{"formula": "rhombohedral lithium niobate", "sg": "R3c, #161", "case": "Ge_Li center", "xc": "r2SCAN", "Bader charge of the Ge atom (defect charge +3) [e]": 2.54, "Bader charge of the Ge atom (defect charge +1) [e]": 1.46}